crystal & system & theory & remark & result \\
\hline
clean (110) surface of RuAl & surface Al atom (bonded to 6 Ru and 3 Al, and to S of the adsorbate; 0.1 Å above the adsorbate-free surface's top heavy atom) beside intact adsorbed SOCl2, coverage = 1.00/nm2 & RPBE ΔSCF on r2SCAN+rVV10 geometries & its lab check passed, but had no case like this; partly dissociated, with a bond stretched by over 18%; its calibration, in a metal, may not carry over; at best metastable, as a reacted form is lower & core-level Al 2p3/2 binding energy (from the Fermi level, calibrated to one measured line) 72.11 eV \\
bare NiAl(110) & surface Al atom (bonded to 6 Ni and 3 Al, and to S of the adsorbate; 0.1 Å above the adsorbate-free surface's top heavy atom) beside intact adsorbed COS, coverage 1.08 per nm² & PBEsol ΔSCF on r2SCAN+rVV10 geometries & its lab check passed, but had no case like this; its calibration, in a metal, may not carry over; at best metastable, as a reacted form is lower & core-level Al 2p3/2 binding energy (from the Fermi level, calibrated to one measured line) 72.71 eV \\
AlN(0001), with OH on three in four of the top Al atoms and H2O on the rest & - & r2SCAN ΔSCF on r2SCAN+rVV10 geometries & its lab check passed, but had no case like this; the slab has an unscreened polarization field; the surface is metastable, as it has a lower form; its calibration, in a metal, may not carry over & core-level Al 2p3/2 binding energy (interior line, about 5 Å deep, from the vacuum level, calibrated to one measured line) 78.52 eV \\
amorphous Al2O3 with 7.2 OH per nm² & surface Al atom (bonded to 4 O, and to O of the adsorbate; 2.4 Å below the adsorbate-free surface's top heavy atom) beside reacted CO2 (turned into CHO3 (with OH from the slab, on Al)), coverage 0.90 per nm² & HSE06 ΔSCF on r2SCAN+rVV10 geometries & one small patch, and a learned potential made the glass; the surface is metastable, as it has a lower form; its calibration, in a metal, may not carry over; other products may be lower & core-level Al 2p3/2 binding energy (from the vacuum level of the adsorbate-free surface, calibrated to one measured line) 80.28 eV \\